DFT results

compound; symmetry; system; functional; remark; result
low-k organosilicate glass (SiCOH) with a 1:1 CH3:Si ratio (Si22C22O33H66 supercell); -; one CH4 molecule, most favorable site in one cell, center to nearest glass atom 2.81 Å before insertion, shortest contact after insertion 2.43 Å for H–H; rev-vdW-DF2 on r²SCAN+rVV10 geometries; "not checked against measurements; the glass is a bond-switching model"; solution energy (relative to the free gas, negative if bound) -0.30 eV
amorphous AlN network; -; one Kr atom, most stable location in one simulation box, center-to-nearest-atom distance in undisturbed glass: 0.79 Å, shortest contact: Kr···Al 2.55 Å; r²SCAN on r²SCAN+rVV10 geometries; "not checked against measurements; a learned potential made the glass; bonds of the glass change"; solution energy (relative to the free gas, negative if bound) 3.95 eV
OsAl intermetallic; Pm-3m; Cl bound to the Al vacancy, Cl coordinated by 4 Al and 3 Os, one Os displaced from its site onto the Al sublattice, vacancy formation energy included, Cl referenced to Cl2 gas and removed Al to elemental Al; PBEsol on rescaled r²SCAN geometries; not checked against measurements; "heat of solution without zero-point correction 4.23 eV; energy of solution corrected for zero-point vibrations using r2SCAN frequencies 4.24 eV"
Cu; Fm-3m; I trapped at a vacancy, I next to 12 Cu, including the vacancy's formation, I taken from HI with release of H2; RPBE on rescaled r²SCAN geometries; not checked against measurements; "heat of solution without zero-point correction 2.87 eV; energy of solution corrected for zero-point vibrations using r2SCAN frequencies 2.89 eV"
tantalum carbide (TaC); Fm-3m; Ag_Ta center; RPBE on r²SCAN geometries; not checked against measurements; Ag impurity formation energy, referenced to bulk Ag and bulk Ta 5.57 eV
an extra Ge atom in amorphous Al2O3; -; charge +1, Fermi level at mid-gap, mean over cells' lowest sites; DFT (r2SCAN); "not checked against measurements; a learned potential made the glass"; "solution energy referenced to bulk Ge 2.48 eV; incorporation energy relative to an isolated Ge atom -1.40 eV"
titanium nitride (TiN); Fm-3m; O bound to the Ti vacancy, O with 3 Ti and 4 N neighbors, including Ti vacancy formation, chemical potentials from gaseous O2 for O and the pure element for Ti; DFT (r2SCAN); not checked against measurements; "heat of solution without zero-point correction 4.24 eV; E_sol (with ZPE) 4.30 eV"
Ru atom dissolved interstitially in amorphous MgSiO3; -; in charge state -1, E_F = (E_VBM + E_CBM)/2, averaged over the most favourable site per cell; DFT (r2SCAN); "not checked against measurements; a learned potential made the glass"; "solution energy referenced to bulk Ru 4.66 eV; incorporation energy relative to an isolated Ru atom -1.61 eV"
Ni atom dissolved interstitially in amorphous Si3N4; -; in charge state -1, E_F = (E_VBM + E_CBM)/2, averaged over the most favourable site per cell; PBEsol on r²SCAN geometries; "not checked against measurements; a learned potential made the glass; the guest binds to a flaw of the glass in some cells; charge or spin leaves the guest in some cells"; "solution energy referenced to bulk Ni 1.58 eV; incorporation energy relative to an isolated Ni atom -3.88 eV"
Rh; Fm-3m; B trapped at a vacancy, B next to 5 Rh, including the vacancy's formation, B taken from α-rhombohedral B; r²SCAN+rVV10 on rescaled r²SCAN geometries; not checked against measurements; heat of solution without zero-point correction 1.13 eV
an extra Mg atom in hydrogenated amorphous silicon, with 10% H; -; charge +2, Fermi level at mid-gap, mean over cells' lowest sites; HSE06 on r²SCAN geometries; "not checked against measurements; a learned potential made the glass; the glass settled further in some cells"; incorporation energy relative to an isolated Mg atom -1.09 eV
amorphous Ta2O5 network; -; one Ar atom, most stable location in one simulation box, center-to-nearest-atom distance in undisturbed glass: 2.35 Å, shortest contact: Ar···O 2.63 Å; rev-vdW-DF2 on r²SCAN+rVV10 geometries; "not checked against measurements; a learned potential made the glass"; solution energy (relative to the free gas, negative if bound) 0.79 eV